Calculated properties

Compound & Case & Theory & Remark & Result \\
\hline
amorphous SiO$_2$ surface with an OH density of 4.1 nm⁻² & reaction MoF6 → MoF5* + F* at a full inhibitor layer of (dimethylamino)trimethylsilane (bound by SiMe3(NMe2) + H* → SiC3H9* + C2H7N; 2.8 per nm²), less one molecule per cell,, supercell area 1.45 nm², p$_{gas}$ = 10 Pa & transition-state theory on r²SCAN+rVV10 & not checked against measurements; an unconfirmed saddle; one patch of a glass that a learned potential made; the slab has a lower form; with estimated vibrations & log10 of the prefactor of the reaction from the adsorbed state in s⁻¹ at 400 °C 11.2; log10 of the rate constant from the adsorbed state in s⁻¹ at 400 °C 7.7 \\
bare (0001) face of ruthenium & reaction HfCp2Cl2 → Hf(C5H5)2Cl* + Cl* (HfCp2Cl2 = dichlorobis(cyclopentadienyl)hafnium) at a full inhibitor layer of acetylacetone (enol) (bound by Hacac → C5H7O2* + ½ H2; 2.5 per nm²), supercell area 1.57 nm², p$_{gas}$ = 10 Pa & transition-state theory on r²SCAN+rVV10 & not checked against measurements; from a constrained structure, not a true saddle; the inhibitors move aside, over an unknown barrier; the top may be a constrained point on the way into the layer; with estimated vibrations & log10 of the prefactor of the reaction from the adsorbed state in s⁻¹ at 250 °C 11.6; log10 of the rate constant from the adsorbed state in s⁻¹ at 250 °C 2.8 \\
bare TiN(100) & reaction AlHMe2 → AlMe2* + H* (AlHMe2 = hydridodimethylaluminium), 1.16 nm² cell, gas at 10 Pa & transition-state theory on r²SCAN+rVV10 & this method missed its lab check on sticking probabilities; with estimated vibrations & log10 of the prefactor of the reaction from the adsorbed state in s⁻¹ at 250 °C 12.5; log10 of the rate constant from the adsorbed state in s⁻¹ at 250 °C -4.6 \\
bare (110) face of tungsten & reaction [C5H14NSi]* + HfCp(NMe2)3 → NMe2* + [C5H14NSi]Hf(C5H5)(NMe2)2* (HfCp(NMe2)3 = (cyclopentadienyl)tris(dimethylamido)hafnium) at a full inhibitor layer of (dimethylamino)trimethylsilane (bound by SiMe3(NMe2) → SiC5H14N* + ½ H2; 2.0 per nm²), supercell area 1.48 nm², p$_{gas}$ = 10 Pa & transition-state theory on r²SCAN+rVV10 & not checked against measurements; from a constrained structure, not a true saddle; with estimated vibrations & log10 of the prefactor of the reaction from the adsorbed state in s⁻¹ at 250 °C 8.2; log10 of the rate constant from the adsorbed state in s⁻¹ at 250 °C -21.0 \\
bare (110) face of molybdenum & reaction Hf(NMe2)4 → Hf(NMe2)3* + NMe2* (Hf(NMe2)4 = tetrakis(dimethylamido)hafnium) at a full inhibitor layer of 3-hexyne (bound by hexyne → C6H9* + ½ H2; 3.3 per nm²), supercell area 1.54 nm², p$_{gas}$ = 10 Pa & transition-state theory on r²SCAN+rVV10 & not checked against measurements; a structure isn't fully relaxed; from a constrained structure, not a true saddle; with estimated vibrations & log10 of the prefactor of the reaction from the adsorbed state in s⁻¹ at 250 °C 9.0; log10 of the rate constant from the adsorbed state in s⁻¹ at 250 °C -23.3 \\
bare Cu(111) & reaction [C2H5O]* + RuCp2 → C5H5* + [C2H5O]Ru(C5H5) (RuCp2 = bis(cyclopentadienyl)ruthenium) at a full inhibitor layer of ethanol (bound by EtOH → C2H5O* + ½ H2; 4.7 per nm²), 1.48 nm² cell, gas at 10 Pa & transition-state theory on r²SCAN+rVV10 & not checked against measurements; a lower path may exist; an inhibitor lifts off the surface, over an unknown barrier; from a constrained structure, not a true saddle; the true top may be higher; with estimated vibrations & log10 of the prefactor of the reaction from the adsorbed state in s⁻¹ at 250 °C 12.7; log10 of the rate constant from the adsorbed state in s⁻¹ at 250 °C -15.3 \\
amorphous HfO$_2$ surface with an OH density of 6.7 nm⁻² & reaction O-[C4H12NSi]* + MoCl5 → O-MoCl4* + [C4H12NSi]Cl at a full inhibitor layer of bis(dimethylamino)dimethylsilane (bound by SiMe2(NMe2)2 + H* → SiC4H12N* + C2H7N; 1.7 per nm²), supercell area 1.19 nm², p$_{gas}$ = 10 Pa & transition-state theory on r²SCAN+rVV10 & not checked against measurements; an unconfirmed saddle; one patch of a glass that a learned potential made; other bonds change too; with estimated vibrations & log10 of the prefactor of the reaction from the adsorbed state in s⁻¹ at 400 °C 11.2; log10 of the rate constant from the adsorbed state in s⁻¹ at 400 °C 6.6 \\
a-Si$_3$N$_4$ with 4.3 NH$_2$/nm² and 4.3 NH/nm² & reaction [C4H7O2]* + MoO2Cl2 → Cl* + [C4H7O2]MoO2Cl at a full inhibitor layer of butanoic acid (bound by nPrCOOH + NH2* → C4H7O2* + NH3; 4.3 per nm²), supercell area 1.16 nm², p$_{gas}$ = 10 Pa & transition-state theory on r²SCAN+rVV10 & not checked against measurements; a higher saddle may lie on the way; from a constrained structure, not a true saddle; its edge-sharing tetrahedra may be unusually reactive; one patch of a glass that a learned potential made; other bonds change too; the slab has a lower form; the true top may be higher; with estimated vibrations & log10 of the prefactor of the reaction from the adsorbed state in s⁻¹ at 400 °C 13.2; log10 of the rate constant from the adsorbed state in s⁻¹ at 400 °C -12.2 \\